Simulation summary

Ge2SeTe, sheet, +2% uniaxial strain in its plane, at right angles to a shortest lattice vector, other dimensions held; rev-vdW-DF2; electron effective mass: 0.37 m_0
ordered W0.75Mo0.25O3 in Cm, -1.2% uniaxial strain along [100]; r2SCAN meta-GGA (remark: doubtful); electron effective mass: 0.40 m_0
TiHfO4 in Cmmm, +0.8% biaxial strain in the (001) plane; DFT (PBEsol); electron effective mass: 0.96 m_0
GeSi2 in P3m1, +2% uniaxial strain along [0001]; DFT (PBEsol); electron effective mass: 0.27 m_0
Zn7S6Se in Imm2, -1% biaxial strain in the (001) plane; DFT (PBEsol); electron effective mass: 0.16 m_0
MgSnO2 in P4mm; r2SCAN+rVV10; electron effective mass: 0.49 m_0
ordered W0.75Mo0.25SSe in Cm, +1.6% biaxial strain in the (100) plane, other dimensions held; PBE+D3(BJ) (remark: doubtful); electron effective mass: 0.64 m_0
ZrCdCSe in P3m1; DFT (PBEsol) (remark: doubtful); electron effective mass: 5.84 m_0
Mg2SnSiN4 in I-4, +2% biaxial strain in the (001) plane; TPSS; electron effective mass: 0.25 m_0
Cd2BaP2 in P-3m1; DFT (PBE) (remark: doubtful); electron effective mass: 0.15 m_0
Mg4ZrSnO8 in F-43m; PBE+U; electron effective mass: 0.32 m_0
GeHf2O6 in C2; mBJ; electron effective mass: 1.26 m_0
ordered Ga0.6Al0.4Sb in Imm2; DFT (PBE) (remark: doubtful); electron effective mass: 0.04 m_0
Sc2BiLuO6 in P4/mmm, on the lattice of LuBiAl2O6; DFT-LDA; electron effective mass: 0.71 m_0
In2LaN3 in P-3m1; DFT (PBE) (remark: doubtful: the gap is so narrow that the bands may be inverted); electron effective mass: 0.12 m_0
trirutile-type Ta2MgO6, +3.6% uniaxial strain along [001]; DFT (PBEsol) (remark: doubtful: the k-points may have missed a band edge, or a crossing of bands); electron effective mass: 1.28 m_0
ordered MgS0.5Se0.5 in P3m1; BLYP; electron effective mass: 0.23 m_0
MoSSe in P63mc, +0.8% uniaxial strain along [1-100]; TASK (remark: doubtful); electron effective mass: 0.59 m_0
ordered BaZr0.5Ti0.5O3 in P4/mmm, +1% uniaxial strain along [001]; DFT (PBEsol) (remark: doubtful); electron effective mass: 0.67 m_0
Re2AuCuO8 in I-4; DFT (PBEsol); electron effective mass: 0.97 m_0
ordered Ga0.75Al0.25N in Pm, +1.2% uniaxial strain along [010]; DFT (PBEsol); electron effective mass: 0.21 m_0
LiBiBr4 in C2/m; DFT (PBE); electron effective mass: 0.56 m_0
BN in P-6m2, +4.5% biaxial strain in the (0001) plane, other dimensions held; vdW-DF (remark: doubtful); electron effective mass: 1.19 m_0
Al2Ga4P3Sb3 in P-4m2, -1.2% uniaxial strain along [110]; PW91 (remark: doubtful: the gap is so narrow that the bands may be inverted); electron effective mass: 0.05 m_0
H2TeO3 in P1, at 5 GPa; r2SCAN meta-GGA; electron effective mass: 0.73 m_0
Sn2PbSrO6 in P4/mmm; r2SCAN meta-GGA; electron effective mass: 0.23 m_0
Ge2SbS2I3 in Cmcm, at 1 GPa; rev-vdW-DF2; electron effective mass: 0.21 m_0
BiCs3SbBr9 in P3m1, -2.4% uniaxial strain along [1-100]; DFT (PBE); electron effective mass: 0.43 m_0
B4N3P in Cm, -1.5% biaxial strain in the (001) plane; r2SCAN meta-GGA; electron effective mass: 0.43 m_0
γ-P3N5 in Imm2, -3.6% biaxial strain in the (001) plane; DFT-LDA; electron effective mass: 1.22 m_0
ScGaBN3 in P3m1, on the lattice of GaAlBN3; DFT-LDA (remark: doubtful); electron effective mass: 1.49 m_0
Mg3ZnS4 in P3m1; DFT (PBEsol); electron effective mass: 0.23 m_0